Computed values

Crystal; Symmetry; Method; Remark; Result
AlBO₃; C2/m; r2SCAN; -; energy of formation -2.82 eV/atom
Na₃BiCdO₅; P-1; r2SCAN; the crystal is unstable; energy to give off O2 2.47 eV per molecule